First-principles data

| compound | symmetry | functional | lowest optical phonon at the zone centre (negative if imaginary) [cm⁻¹] |
|---|---|---|---|
| Pb3Sn2Se2Te3 | R3m, no. 160 | MACE-MPA-0 (machine-learned potential) | 26.83 |